According to BLYP, a (001) film of LaIrGe2 (about 9 Å thick) has a density of states N(E) averaged over approximately EF ± 0.2 eV of 0.628 states/eV per atom.